cubic perovskite RbMgF3 (space group Pm-3m), neutral Rb vacancy, 35-atom cell | DFT-PBE | total spin moment ms of the cell: 1 μ_B | largest atomic spin magnetic moment: 0.055 μ_B
titanium chromium aluminum carbide (TiCrAlC) (space group P-3m1, No. 164), (10-10) slab, 5.1 Å slab | DFT-PBEsol (remark: doubtful) | near-Fermi-level density of states (DOS, window half-width ≈ 0.2 eV): 0.985 states/eV per atom
CsNaAu2 (space group P4/mmm), (110) surface, 11.1 Å film | DFT-PBEsol | electron work function: 2.99 eV
strontium calcium fluoride (SrCaF4) (space group P4/mmm, No. 123), (101) slab, 6.5 Å slab | DFT-PBEsol | theoretical lowest direct bandgap: 6.387 eV
LaAl2Ge2 (space group P-3m1) | DFT-PBEsol | near-Fermi-level density of states (DOS, window half-width ≈ 0.2 eV): 0.374 states/eV per atom
Sc3C2F (space group P-3m1, No. 164), (11-20) slab, 8.3 Å slab | DFT-HSE06 | electron affinity χ: 2.44 eV
KO3Br (space group R3m, No. 160), (11-20) slab, 8.9 Å slab | HSEsol | theoretical lowest direct bandgap: 5.741 eV
CSi2 (space group Cm) | DFT-PBEsol | E_form: 0.22 eV per atom
intermetallic Ru2GaBi (space group P21, No. 4) | DFT-r2SCAN | near-Fermi-level density of states (DOS, window half-width ≈ 0.2 eV): 0.630 states/eV per atom
Ba2Bi3 (space group Immm), (010) surface, 11.7 Å film | PET-OMat-S (machine-learned potential) | surface energy: 0.34 J m⁻²
SnZrGe2Si2N8 (space group Pm, No. 6), neutral antisite silicon on the germanium sublattice (SiGe) (site 2 of 2), 28-atom supercell, referenced to the pure elements | PET-OMat-S (machine-learned potential) | formation energy: -2.22 eV
gallium aluminum oxide (GaAl3O6) (space group R3, No. 146), neutral antisite gallium on the aluminum sublattice (GaAl) (site 2 of 3), 40-atom supercell, referenced to the pure elements | DFT-PBE (remark: doubtful: it includes the strain energy of another functional's geometry) | formation energy: 3.18 eV
B20-type RhGe | r2SCAN+SOC (remark: doubtful) | near-Fermi-level density of states (DOS, window half-width ≈ 0.4 eV): 0.274 states/eV per atom
NaLiC2 (space group C2) | DFT-PBE | a-axis lattice constant: 6.533 angstrom | unit-cell edge length b: 6.174 angstrom | cell parameter along the c axis: 9.541 angstrom
potassium manganese iron arsenide (KMnFeAs2) (space group Cmme, No. 67), (110) slab, 4.9 Å slab | DFT-PBEsol | surface energy: 1.04 J m⁻²
potassium tantalum oxide (KTaO3) (space group Pm-3m, No. 221) | r2SCAN0 | theoretical largest spacing between adjacent energy levels near the Fermi level: 4.551 eV | theoretical E_gap (HOMO-LUMO): 4.551 eV; vs expt.: band gap = 3.5 eV (perovskite, approximate)
RuCuAl4 (space group R-3m), (11-20) surface, 8.2 Å film | DFT-PBE | electron work function: 4.54 eV
intermetallic TiAu4 (space group C2/m, No. 12), niobium atom occupying a titanium lattice site (NbTi), 1 in every 6 substituted | DFT-PBE | substitution energy: 1.35 eV
h-WO3 (space group P6/mmm, No. 191) | r2SCANh | theoretical E_gap: 1.56 eV; vs expt.: WO3 (hexagonal, P6/mmm): optical gap = 3.17 eV (nanostructure, hydrothermal nanosheet film grown with 20% ethanol, UV-Vis Tauc plot)
Sb2Se2Te (space group R3m, No. 160), 2D form, 1-layer-thick film | PBE+D3 (remark: doubtful) | electron affinity χ: 4.16 eV
intermetallic Pt2Pd3 (space group C2/m, No. 12) | PET-OMat-S (machine-learned potential) | Debye temperature from elastic wave velocities: 221.9 K
rocksalt PbSe (space group Fm-3m, No. 225), (110) slab, 8.6 Å slab | WC | VBM depth below vacuum: 4.51 eV
TaNbO5 (space group Pm), neutral Ta interstitial, 28-atom cell, from the pure elements | optB88-vdW (remark: doubtful: it includes the strain energy of another functional's geometry) | formation energy: 0.78 eV
TiPb2S6 (space group P-3m1), Ga substituting for Pb, 1 in 8 | PBE+D3(BJ) (remark: doubtful) | total spin moment ms of the cell: 0.453 μ_B | largest atomic spin magnetic moment: 0.019 μ_B